{"compound": "KCmW₂O₈", "space_group": "C2/c", "method": "r2SCAN shifted to the HSE06 gap", "direct optical absorption onset E_onset at 1 μm⁻¹ [eV]": 4.97, "theoretical onset–gap separation (E_onset − E_gap) [eV]": 0.08, "direct optical absorption onset E_onset at 10 μm⁻¹ [eV]": 5.21, "α_direct at λ = 589 nm [per μm]": 0.00, "theoretical maximum power conversion efficiency of a 0.5 μm thick solar cell from direct absorption [%]": 0.0}
{"compound": "GdO₈TlW₂", "space_group": "P-3m1", "method": "r2SCAN shifted to the HSE06 gap", "direct optical absorption onset E_onset at 1 μm⁻¹ [eV]": 5.87, "theoretical onset–gap separation (E_onset − E_gap) [eV]": 0.17, "direct optical absorption onset E_onset at 10 μm⁻¹ [eV]": 6.10, "α_direct at λ = 589 nm [per μm]": 0.00, "theoretical maximum power conversion efficiency of a 0.5 μm thick solar cell from direct absorption [%]": 0.0}
{"compound": "Cs₄HgP₂S₈", "space_group": "P-1", "method": "r2SCAN+rVV10 shifted to the HSE06 gap", "direct optical absorption onset E_onset at 1 μm⁻¹ [eV]": 3.45, "theoretical onset–gap separation (E_onset − E_gap) [eV]": 0.15, "direct optical absorption onset E_onset at 10 μm⁻¹ [eV]": 3.96, "α_direct at λ = 589 nm [per μm]": 0.00, "theoretical maximum power conversion efficiency of a 0.5 μm thick solar cell from direct absorption [%]": 1.6}
{"compound": "Cs₂Co(SO₄)₂·6H₂O", "space_group": "P2₁/c", "method": "r2SCAN+U shifted to the HSE06 gap", "direct optical absorption onset E_onset at 1 μm⁻¹ [eV]": 5.99, "theoretical onset–gap separation (E_onset − E_gap) [eV]": 0.88, "direct optical absorption onset E_onset at 10 μm⁻¹ [eV]": 8.41, "α_direct at λ = 589 nm [per μm]": 0.00, "theoretical maximum power conversion efficiency of a 0.5 μm thick solar cell from direct absorption [%]": 0.0}
{"compound": "C₂H₈NCl", "space_group": "P2₁/m", "method": "r2SCAN+rVV10 shifted to the HSE06 gap", "direct optical absorption onset E_onset at 1 μm⁻¹ [eV]": 7.16, "theoretical onset–gap separation (E_onset − E_gap) [eV]": 0.03, "direct optical absorption onset E_onset at 10 μm⁻¹ [eV]": 7.55, "α_direct at λ = 589 nm [per μm]": 0.00, "theoretical maximum power conversion efficiency of a 0.5 μm thick solar cell from direct absorption [%]": 0.0}
{"compound": "C₁₆H₁₂N₃O₄Re", "space_group": "P-1", "method": "r2SCAN+rVV10 shifted to the HSE06 gap", "direct optical absorption onset E_onset at 1 μm⁻¹ [eV]": 3.44, "theoretical onset–gap separation (E_onset − E_gap) [eV]": 0.08, "direct optical absorption onset E_onset at 10 μm⁻¹ [eV]": 3.93, "α_direct at λ = 589 nm [per μm]": 0.00, "theoretical maximum power conversion efficiency of a 0.5 μm thick solar cell from direct absorption [%]": 1.2}
{"compound": "K2Ga4O7", "space_group": "P-31m", "method": "r2SCAN shifted to the HSE06 gap", "direct optical absorption onset E_onset at 1 μm⁻¹ [eV]": 5.00, "theoretical onset–gap separation (E_onset − E_gap) [eV]": 0.11, "direct optical absorption onset E_onset at 10 μm⁻¹ [eV]": 5.61, "α_direct at λ = 589 nm [per μm]": 0.00, "theoretical maximum power conversion efficiency of a 0.5 μm thick solar cell from direct absorption [%]": 0.0}
{"compound": "Cs2Na3InO4", "space_group": "P21/c", "method": "r2SCAN shifted to the HSE06 gap", "direct optical absorption onset E_onset at 1 μm⁻¹ [eV]": 3.73, "theoretical onset–gap separation (E_onset − E_gap) [eV]": 0.06, "direct optical absorption onset E_onset at 10 μm⁻¹ [eV]": 4.42, "α_direct at λ = 589 nm [per μm]": 0.00, "theoretical maximum power conversion efficiency of a 0.5 μm thick solar cell from direct absorption [%]": 0.5}
{"compound": "F₆PaRb", "space_group": "Cmme", "method": "r2SCAN+rVV10 shifted to the HSE06 gap", "direct optical absorption onset E_onset at 1 μm⁻¹ [eV]": 6.77, "theoretical onset–gap separation (E_onset − E_gap) [eV]": 0.39, "direct optical absorption onset E_onset at 10 μm⁻¹ [eV]": 7.04, "α_direct at λ = 589 nm [per μm]": 0.00, "theoretical maximum power conversion efficiency of a 0.5 μm thick solar cell from direct absorption [%]": 0.0}
{"compound": "B₂O₆SrV", "space_group": "P-1", "method": "r2SCAN+U shifted to the HSE06 gap", "direct optical absorption onset E_onset at 1 μm⁻¹ [eV]": 3.17, "theoretical onset–gap separation (E_onset − E_gap) [eV]": 0.24, "direct optical absorption onset E_onset at 10 μm⁻¹ [eV]": 4.31, "α_direct at λ = 589 nm [per μm]": 0.00, "theoretical maximum power conversion efficiency of a 0.5 μm thick solar cell from direct absorption [%]": 1.1}
{"compound": "FrO₈S₂V", "space_group": "P-3", "method": "r2SCAN+U shifted to the HSE06 gap", "direct optical absorption onset E_onset at 1 μm⁻¹ [eV]": 3.47, "theoretical onset–gap separation (E_onset − E_gap) [eV]": 0.25, "direct optical absorption onset E_onset at 10 μm⁻¹ [eV]": 5.02, "α_direct at λ = 589 nm [per μm]": 0.00, "theoretical maximum power conversion efficiency of a 0.5 μm thick solar cell from direct absorption [%]": 0.9}
{"compound": "C₇H₁₂N₂O₂", "space_group": "P-1", "method": "r2SCAN+rVV10 shifted to the HSE06 gap", "direct optical absorption onset E_onset at 1 μm⁻¹ [eV]": 6.27, "theoretical onset–gap separation (E_onset − E_gap) [eV]": 0.13, "direct optical absorption onset E_onset at 10 μm⁻¹ [eV]": 6.47, "α_direct at λ = 589 nm [per μm]": 0.00, "theoretical maximum power conversion efficiency of a 0.5 μm thick solar cell from direct absorption [%]": 0.0}
{"compound": "F₁₅NbOSn₆", "space_group": "Cc", "method": "r2SCAN shifted to the HSE06 gap", "direct optical absorption onset E_onset at 1 μm⁻¹ [eV]": 4.00, "theoretical onset–gap separation (E_onset − E_gap) [eV]": 0.05, "direct optical absorption onset E_onset at 10 μm⁻¹ [eV]": 4.70, "α_direct at λ = 589 nm [per μm]": 0.00, "theoretical maximum power conversion efficiency of a 0.5 μm thick solar cell from direct absorption [%]": 0.0}
{"compound": "Br₄GaNa₂Tl", "space_group": "P2/m", "method": "r2SCAN+rVV10 shifted to the HSE06 gap", "direct optical absorption onset E_onset at 1 μm⁻¹ [eV]": 3.72, "theoretical onset–gap separation (E_onset − E_gap) [eV]": 0.24, "direct optical absorption onset E_onset at 10 μm⁻¹ [eV]": 4.36, "α_direct at λ = 589 nm [per μm]": 0.00, "theoretical maximum power conversion efficiency of a 0.5 μm thick solar cell from direct absorption [%]": 0.5}
{"compound": "B₂CdF₁₀Xe", "space_group": "P2₁/c", "method": "r2SCAN+rVV10 shifted to the HSE06 gap", "direct optical absorption onset E_onset at 1 μm⁻¹ [eV]": 5.28, "theoretical onset–gap separation (E_onset − E_gap) [eV]": 0.37, "direct optical absorption onset E_onset at 10 μm⁻¹ [eV]": 6.65, "α_direct at λ = 589 nm [per μm]": 0.00, "theoretical maximum power conversion efficiency of a 0.5 μm thick solar cell from direct absorption [%]": 0.0}
{"compound": "MnPtF6", "space_group": "R-3", "method": "r2SCAN+U shifted to the HSE06 gap", "direct optical absorption onset E_onset at 1 μm⁻¹ [eV]": 3.49, "theoretical onset–gap separation (E_onset − E_gap) [eV]": 0.01, "direct optical absorption onset E_onset at 10 μm⁻¹ [eV]": 3.54, "α_direct at λ = 589 nm [per μm]": 0.00, "theoretical maximum power conversion efficiency of a 0.5 μm thick solar cell from direct absorption [%]": 1.3}
{"compound": "K2CuCl3F", "space_group": "Amm2", "method": "r2SCAN+rVV10 shifted to the HSE06 gap", "direct optical absorption onset E_onset at 1 μm⁻¹ [eV]": 3.28, "theoretical onset–gap separation (E_onset − E_gap) [eV]": 0.14, "direct optical absorption onset E_onset at 10 μm⁻¹ [eV]": 3.28, "α_direct at λ = 589 nm [per μm]": 0.00, "theoretical maximum power conversion efficiency of a 0.5 μm thick solar cell from direct absorption [%]": 1.0}
{"compound": "C₈H₁₇BrN₂", "space_group": "P2₁", "method": "r2SCAN+rVV10 shifted to the HSE06 gap", "direct optical absorption onset E_onset at 1 μm⁻¹ [eV]": 6.15, "theoretical onset–gap separation (E_onset − E_gap) [eV]": 0.06, "direct optical absorption onset E_onset at 10 μm⁻¹ [eV]": 6.39, "α_direct at λ = 589 nm [per μm]": 0.00, "theoretical maximum power conversion efficiency of a 0.5 μm thick solar cell from direct absorption [%]": 0.0}
{"compound": "AgCl₄CuRb₂", "space_group": "Fddd", "method": "r2SCAN+rVV10 shifted to the HSE06 gap", "direct optical absorption onset E_onset at 1 μm⁻¹ [eV]": 3.94, "theoretical onset–gap separation (E_onset − E_gap) [eV]": 0.41, "direct optical absorption onset E_onset at 10 μm⁻¹ [eV]": 5.97, "α_direct at λ = 589 nm [per μm]": 0.00, "theoretical maximum power conversion efficiency of a 0.5 μm thick solar cell from direct absorption [%]": 0.2}
{"compound": "CsTc(O2)2NCl", "space_group": "P212121", "method": "r2SCAN shifted to the HSE06 gap", "direct optical absorption onset E_onset at 1 μm⁻¹ [eV]": 4.17, "theoretical onset–gap separation (E_onset − E_gap) [eV]": 0.01, "direct optical absorption onset E_onset at 10 μm⁻¹ [eV]": 4.23, "α_direct at λ = 589 nm [per μm]": 0.00, "theoretical maximum power conversion efficiency of a 0.5 μm thick solar cell from direct absorption [%]": 0.0}
{"compound": "CdO₆PtSr₃", "space_group": "R-3c", "method": "r2SCAN shifted to the HSE06 gap", "direct optical absorption onset E_onset at 1 μm⁻¹ [eV]": 4.09, "theoretical onset–gap separation (E_onset − E_gap) [eV]": 0.34, "direct optical absorption onset E_onset at 10 μm⁻¹ [eV]": 4.64, "α_direct at λ = 589 nm [per μm]": 0.00, "theoretical maximum power conversion efficiency of a 0.5 μm thick solar cell from direct absorption [%]": 0.0}
{"compound": "GaKO₆Se₂", "space_group": "Pnma", "method": "r2SCAN shifted to the HSE06 gap", "direct optical absorption onset E_onset at 1 μm⁻¹ [eV]": 5.31, "theoretical onset–gap separation (E_onset − E_gap) [eV]": 0.18, "direct optical absorption onset E_onset at 10 μm⁻¹ [eV]": 5.82, "α_direct at λ = 589 nm [per μm]": 0.00, "theoretical maximum power conversion efficiency of a 0.5 μm thick solar cell from direct absorption [%]": 0.0}
{"compound": "Be₂F₅Fr", "space_group": "C2", "method": "r2SCAN shifted to the HSE06 gap + SOC", "direct optical absorption onset E_onset at 1 μm⁻¹ [eV]": 8.82, "theoretical onset–gap separation (E_onset − E_gap) [eV]": 0.25, "direct optical absorption onset E_onset at 10 μm⁻¹ [eV]": 9.79, "α_direct at λ = 589 nm [per μm]": 0.00, "theoretical maximum power conversion efficiency of a 0.5 μm thick solar cell from direct absorption [%]": 0.0}
{"compound": "C5H14AsNO4", "space_group": "P21", "method": "r2SCAN+rVV10 shifted to the HSE06 gap", "direct optical absorption onset E_onset at 1 μm⁻¹ [eV]": 6.88, "theoretical onset–gap separation (E_onset − E_gap) [eV]": 0.24, "direct optical absorption onset E_onset at 10 μm⁻¹ [eV]": 7.52, "α_direct at λ = 589 nm [per μm]": 0.00, "theoretical maximum power conversion efficiency of a 0.5 μm thick solar cell from direct absorption [%]": 0.0}